DFT results

r2SCAN with HSE06 band edges run on defect spinel Zn₂Ti₃O₈, Oᵢ finished: (4+/3+) charge transition level above the VBM = 0.18 eV, (4+/3+) charge transition level below the CBM = 4.24 eV, (3+/2+) charge transition level above the VBM = 0.92 eV, (3+/2+) charge transition level below the CBM = 3.50 eV, (2+/+) charge transition level above the VBM = 0.92 eV, (2+/+) charge transition level below the CBM = 3.49 eV
DFT (r2SCAN) run on trigonal Li₂Pt(IO₃)₆ (P3, No. 143) finished: enthalpy of formation = -0.56 eV per atom
hybrid DFT (HSE06) run on monoclinic hafnium oxide (P2₁/c, No. 14), Al(Hf) (remark: the host may rearrange around Al_Hf(+1)) finished: spin magnetic moment in the +1 charge state = 2 μ_B
r2SCAN with HSE06 band edges run on Rb2MoO2F4 (Ama2), Rb vacancy, site 4b at 0.25 0.05 0, in the growth that favours it most (remark: further charges may be stable) finished: formation energy at the VBM for charge state 0 = 1.70 eV, formation energy at the VBM for charge state -1 = 3.47 eV
DFT (r2SCAN) run on hexagonal ZrMn₆GaSn₅ (P6̄m2, No. 187), (0001) surface plane, terminated by a half layer of Sn over Sn finished: perpendicular relaxation of the outermost tin atoms away from the slab's central plane = 0.08 Å
r2SCAN+rVV10 with HSE06 band edges run on trigonal Te (P3121), Br on Te's site, in the growth that favours it most finished: formation energy at the VBM for charge state +1 = 0.84 eV, formation energy at the VBM for charge state 0 = 1.29 eV, formation energy at the VBM for charge state -1 = 1.79 eV
r2SCAN+U run on orthorhombic Ba₄Y₂Fe₂O₁₁ (Pmc2₁, No. 26), (0 1 0) surface plane, terminated by O over 2 O finished: perpendicular relaxation of the outermost oxygen atoms away from the slab's central plane = -0.35 Å
hybrid DFT (HSE06) run on monoclinic K₄Ti₃S₁₄ (C2/c, No. 15), (1 1 1̄) surface plane, terminated by K over S, from the bulk band edges finished: IP = 4.92 eV
r2SCAN with HSE06 band edges run on AgNO3 (R3c), F on O's site finished: 0–0 transition energy for electron capture starting from charge state 0 = 2.04 eV, relaxation energy for electron capture in charge state 0 = 0.62 eV, mean energy of the phonons coupled to electron capture by a center of charge 0 = 56 meV, classical nonradiative multiphonon (NMP) barrier for electron capture in charge state 0 = 0.81 eV, PL peak position for radiative electron capture by the 0 charge state = 1.42 eV, emission bandwidth at room temperature for electron capture by a center of charge 0 = 0.49 eV
DFT (r2SCAN) run on cubic yttrium oxide (Ia3̄, No. 206), carbon hopping between interstitial positions, bixbyite, q = +4 finished: ΔE_m for 3D migration = 2.04 eV
r2SCAN with HSE06 band edges run on AgCuCdSiS4 (I-4), Ag on Cd's site finished: acceptor ionization energy (0/-) = 0.16 eV, (0/-) charge transition level below the CBM = 1.96 eV
r2SCAN with HSE06 band edges run on zincblende gallium arsenide, Fe(Ga) finished: number of unpaired electrons (q = 0) = 5, number of unpaired electrons (q = -1) = 4
hybrid DFT (HSE06) run on Bi4Ge3O12 (I-43d), (100) surface, ending in half a plane of Ge over 2 O, from the bulk band edges finished: IP = 7.05 eV
DFT (r2SCAN) run on tetragonal SrPtAuSn₂ (P4/nmm, No. 129), (1 0 1) surface plane, terminated by AuSn over PtSn finished: work function Φ = 4.55 eV
hybrid DFT (HSE06) run on hexagonal chromium disilicide, (101̄1) surface plane, terminated by 2 Si over Si, from the bulk band edges finished: electron affinity χ = 3.64 eV
DFT (r2SCAN) run on rhombohedral Ba₇Pd(BO₃)₆ (R3̄, No. 148), (101̄1) surface plane, terminated by B over O, from the bulk band edges finished: IP = 5.71 eV